DFT results

Calculations on hexagonal SnFe3Ti2 [P63/mmc, no. 194] with DFT (r2SCAN) yield an energy of formation of -0.18 eV/atom.

With DFT (r2SCAN), we obtain for tetragonal AgCa4O5 [I4/m, no. 87] an energy of formation of -2.58 eV/atom.

Calculations on tetragonal GaVIr2 [P4/mmm, no. 123] with DFT (r2SCAN) yield an energy of formation of -0.55 eV/atom.

Calculations on monoclinic C8H5BrO3 [P21/c, no. 14] with r2SCAN+rVV10 yield an energy of formation of -0.28 eV/atom.